Y_i in amorphous TiO2, charge +3, Fermi level at mid-gap, mean over cells' lowest sites | r2SCAN (remark: not checked against measurements; a learned potential made the glass; the glass settled further in some cells) | E_sol (ref. bulk Y): -9.49 eV | solution energy relative to an isolated Y atom: -13.60 eV
wurtzite-phase AlN in which 12.5% of the cations are replaced by magnesium and 12.5% by zirconium, with the substituents filling neighboring basal cation layers one by one, stress-free, Al36Mg6Zr6N48 cell, lowest unconstrained path found for polarization reversal in 48 formula units | HSE06 on r²SCAN+rVV10 geometries (remark: not checked against measurements) | ferroelectric switching energy barrier: 67.2 meV per formula unit
single titanium adatom on a bare TaC(100) surface | transition-state theory on r²SCAN+rVV10 (remark: this method missed its lab check on barriers; a lower route may have been missed; functionals disagree on its spin) | rate constant k_hop(25 °C) per path, easiest direction: 7e+06 s⁻¹ | rate constant k_hop(100 °C) per path, easiest direction: 8.7e+07 s⁻¹ | rate constant k_hop(250 °C) per path, easiest direction: 1.5e+09 s⁻¹ | rate constant k_hop(400 °C) per path, easiest direction: 7.4e+09 s⁻¹
Cl-covered Ge(110), neutral Se atom on Ge's site, 1.36 nm² cell | RPBE//r²SCAN+rVV10 (remark: r2SCAN+rVV10 missed its lab check; includes a rearrangement of the surface; includes the strain of a crowded layer) | segregation energy, 6th atomic layer → 3rd atomic layer (negative = favourable): -0.68 eV
NH2O⁻-induced Si–H bond rupture in Si(SiH3)2F-H (a molecular model of silicon) in aqueous media, 3 further explicit waters, etchant at 1 mol/L, associative path | LC-ωPBE-D3(BJ)/SMD//B3LYP-D4 (remark: this method missed its lab check) | reactant-complex free energy at 25 °C, referenced to the free reactants: 25.7 kJ mol⁻¹ | ΔG for forming the first intermediate, an adduct, from the separate reactants at 25 °C: -26.8 kJ mol⁻¹ | ΔG‡(TS2) with respect to the separated reactants for Si–O bond formation at 25 °C: 21.2 kJ mol⁻¹ | Gibbs free energy of the second intermediate (adduct) relative to the separated reactants at 25 °C: 4.6 kJ mol⁻¹ | Gibbs free energy of TS3 relative to separated reactants (Si–H cleavage and H transfer, 25 °C): 39.0 kJ mol⁻¹ | relative Gibbs energy of the post-reaction complex (25 °C, separated reactants as zero): -105.2 kJ mol⁻¹
amorphous In-Zn mixed oxide with a molar In-to-Zn ratio of 1:5, O atom (neighbours Zn at 1.91 Å (which has 4 O), Zn at 1.92 Å (4 O), Zn at 1.95 Å (4 O), Zn at 2.49 Å (5 O); 2.72 Å from the defect) at interstitial H (charge -1; as H on metal; nearest metals Zn at 1.6 Å, Zn at 1.9 Å, Zn at 2.1 Å, Zn at 3.0 Å and Zn at 3.1 Å) | r2SCAN (remark: not checked against measurements; a learned potential made the glass; usually not the lowest form at this charge; without the cell's charged background, about 0.2 eV higher per unit of positive charge; with the core hole its sign may differ) | O 1s binding energy shift without final-state effects, relative to the O average in the defect-free film: -0.61 eV | initial-state O 1s core-level shift (CLS) from the same atom's binding energy in the pristine structure: -0.89 eV
bare Ir(100) following chlorine adsorption, 0.9 × 10¹⁴ cm⁻² Cl added, 1.18 nm² cell | rev-vdW-DF2//r²SCAN+rVV10 (remark: r2SCAN+rVV10 missed its lab check on level shifts) | φ: 5.72 eV | work function change relative to the unmodified surface: -0.08 eV
zincblende GeSi, Sn–F complex (Sn_Ge–F_i), an ordered alloy, charge +1, C1 but nearly Cs symmetry, atom: the defect's F, with 1 Si and 1 Sn as neighbours | r2SCAN (remark: the defect has a further local mode, which wasn't calculated) | largest principal self-force constant with all other atoms frozen: 24.7 eV/Å² | on-site force constant along the intermediate principal axis (all other atoms fixed): 2.66 eV/Å² | smallest eigenvalue of the on-site force-constant matrix with all other atoms held fixed: 0.96 eV/Å²
Al(CH3)I* → Al(CH3)* + I* on Cu(111) | harmonic transition-state theory on optB88-vdW//rev-vdW-DF2 (remark: the same calculation in rev-vdW-DF2 missed its lab check on barriers; a bond is so stretched that an adsorbate may be little more than its pieces) | log10(k_f/s⁻¹) at 200 °C: 11.6 | log10(k_f/s⁻¹) at 300 °C: 11.7 | log10(k_f/s⁻¹) at 400 °C: 11.8
wurtzite zinc(II) oxide [P63mc], N interstitial, charge 0, spin 1/2, about Cs symmetry, nucleus: Zn with 1 N at 1.94 Å and 3 O at 1.97 to 1.99 Å, 1.94 Å from the atom with the most spin | HSE06 (remark: the isotropic part lacks core polarization) | ⁶⁷Zn HFC tensor eigenvalue of least magnitude: -24.3 MHz | middle ⁶⁷Zn A-tensor principal value (ordered by magnitude): -26.0 MHz | ⁶⁷Zn A-tensor principal value (largest by magnitude): -30.3 MHz
VSi2 [P6222], F trapped at a vacancy of V, F next to 3 Si | PBEsol on rescaled r²SCAN geometries (remark: not checked against measurements) | E_b of interstitial F to the vacancy (no ZPE, E_b > 0 for attraction): 2.74 eV | vacancy trap binding energy for the fluorine interstitial (attraction positive, r2SCAN ZPVE included): 2.77 eV
Si dangling bond (backed by two Si and one O) with added H near the interface of SiO2 on Si0.75Ge0.25(001) strained to Si, 0.8 Å into the Si0.75Ge0.25 from interface 2 | r2SCAN (remark: one site in one model; shallow levels aren't counted; a lower structure may be missing) | stable charge from the valence band maximum to the conduction band minimum of Si0.75Ge0.25: 0.00 e
V_As defect in the interface region of Al2O3 on In0.5Ga0.5As(110), 7.1 Å into the In0.5Ga0.5As from interface 1, the upper (110) face of In0.5Ga0.5As against Al2O3, at a site bonded to 2 Ga + 2 In | HSE06 (remark: one site in one model; a metastable level; this method missed its lab check; includes rebonding) | mass-weighted displacement ΔQ between charge states 0 and -1: 13.4 amu^½ Å
nickel monosilicide [Pnma], Rh diffusing by the vacancy mechanism, starting from Rh on Si's site and a vacancy of Si, whose lowest pair has Rh moved to Ni's site, axes b < a < c | PBEsol on r²SCAN geometries (remark: the same calculation in r2SCAN missed its lab check; may not be converged with the cell's size; an upper bound) | diffusion activation energy at constant vacancy concentration: 0.55 eV
α-aluminium oxide [R-3c], N–Zn complex (N_O–Zn_Al), charge +1, spin 1/2, about C1 symmetry, nucleus: Zn with 4 O at 1.84 to 2.01 Å and 1 N at 2.22 Å, part of the defect, 2.22 Å from the atom with the most spin | r²SCAN on HSE06 geometries (remark: this charge is never the stable one) | eQV_zz/h (⁶⁷Zn): -27.4 MHz | atomic spin population (Voronoi partitioning): 0.029 electrons
non-crystalline In–Ga–Zn oxide with [In]:[Ga]:[Zn] = 5:1:6, Zn atom (bonded to 5 O; 3.26 Å from the defect) at interstitial H (charge +1; as a hydroxyl; nearest metals In at 2.6 Å, In at 2.6 Å, Zn at 2.7 Å, Zn at 2.7 Å and In at 3.0 Å) | r2SCAN (remark: such values missed their lab check; a learned potential made the glass; the sign means little, as η is near 1) | ⁶⁷Zn NQCC (C_Q): -14.6 MHz | quadrupolar asymmetry: 0.93